[PET-OMat-S (machine-learned potential)] monoclinic CrRbSe4Sn [Pm, monoclinic], neutral Se-site vacancy (site 3 of 4), relative to the pure elements, supercell of 28 atoms: defect formation enthalpy ΔH_f = 1.98 eV
[SOGGA] Sc3Ru2Al [P4/mmm], (110) surface, 6.9 Å film: electron work function = 4.16 eV
[HSE06] trigonal Cu2LiP2Yb [P-3m1, trigonal], (10-10) facet, 10.2 Å thick film (remark: doubtful: it includes the strain energy of another functional's geometry): specific surface energy = 1.49 J/m²
[vdW-DF2] Pb6S2SeTe3 [C2], neutral Se-on-S antisite (site 1 of 2), 36-atom cell: calculated largest eigenvalue gap in the neighborhood of the Fermi level = 0.578 eV, calculated E_LUMO − E_HOMO = 0.578 eV
[HSE06] rhombohedral O6SnSr4 [R-3c, rhombohedral], neutral interstitial Sr, periodic cell with 44 atoms: calculated largest eigenvalue gap in the neighborhood of the Fermi level = 2.627 eV, calculated E_LUMO − E_HOMO = 2.627 eV
[r2SCAN] Sr2Pd6BSi [C2/m]: lattice parameter along the a axis = 10.24 Å, length of lattice vector b = 5.915 Å, unit cell dimension c = 6.878 Å
[HISS] MnO8Pt3, two-dimensional crystal: valence band maximum below the vacuum level = 9.08 eV
[PBEsol] Pd2AgSn4 [R-3m], As substituting for Sn (10-fold site), 1 in 16: substitution energy E_sub = 0.39 eV